Calculated properties

| crystal | space group | system | method | remark | result |
|---|---|---|---|---|---|
| germanium (Ge) | Fd-3m | Au dopant at an Ge lattice site, 1/2⟨110⟩{001} Lomer edge dislocation,, Burgers vector 1/2⟨110⟩, line along ⟨110⟩, glide plane (001), core structure: 5/7 ring, one defect per 16.1 Å of line | r²SCAN | the crystal between the cell's cores is strongly sheared | distance from Au to its nearest atom (in the bulk, charge +1) 2.46 Å; Löwdin charge of Au (in the bulk, charge +1) 0.70 e |
| silicon (Si) | Fd-3m | gold on the silicon site at the undissociated screw dislocation, Burgers vector 1/2⟨110⟩, line along ⟨110⟩, core structure: glide set, reconstructed with a double period, one defect per 15.4 Å of line | r²SCAN | - | distance from Au to its nearest atom (at the core, charge 0) 2.42 Å; Löwdin charge of Au (at the core, charge 0) 0.66 e; Hirshfeld moment of Au (at the core, charge 0) 0.12 μB; distance of its best site from the core's centre (charge 0) 2.8 Å; excess Voronoi volume of its best site in the clean core (charge 0) 4.8 % |